First-principles data

| Formula | Case | Method | Remark | log10 of the uptake rate on oxidised Co over that on SiO2 at 150 °C | log10 of the uptake rate on oxidised Co over that on SiO2 at 250 °C | log10 of the uptake rate on oxidised Co over that on SiO2 at 350 °C |
|---|---|---|---|---|---|---|
| wurtzite CoO(0001) with 5.7 bridging OH per nm² (a model of cobalt's native oxide) versus amorphous SiO2 with 4.1 OH per nm² | initial uptake of tetrakis(dimethylamido)molybdenum with no inhibitor, precursor at 10 Pa | transition-state theory on r²SCAN+rVV10 (no better than guessing on published processes) | this method missed its lab check on sticking probabilities; first steps on ideal surfaces, not a film's selectivity; one patch of a glass that a learned potential made; the slab has a lower form; this approach missed its lab check on selectivity; uptake on SiO2 may be too high | 0.0 | 0.0 | 0.0 |